At the hybrid DFT (HSE06) level, a neutral nitrogen interstitial in Ga6RhY2 [P-3, No. 147] (27-atom host supercell, chemical potentials taken from the elemental phases) (remark: doubtful: it includes the strain energy of another functional's geometry) shows an E_form of 0.31 eV.
According to hybrid DFT (HSE06), tungsten-site ruthenium (4-fold site) in W3La2O12 [C2/c, No. 15] (sublattice concentration 1/6) (remark: doubtful) has a substitution energy E_sub of 6.37 eV.
According to hybrid DFT (HSE06), the (10-11) Ni6YGe6 surface [P6/mmm, No. 191] (3.8 Å thick layer) has an E_vac − EF of 4.36 eV.
At the MACE-MPA-0 (machine-learned potential) level, LaLuO3 [P-6m2] shows a single-crystal elastic constant C44 of 21.84 GPa, a Hill-averaged Poisson ratio of 0.355, an aggregate compressional wave velocity VP of 4.695 km/s, a transverse elastic wave velocity in the polycrystal of 2.226 km/s and a Debye characteristic temperature from elastic data of 275.1 K.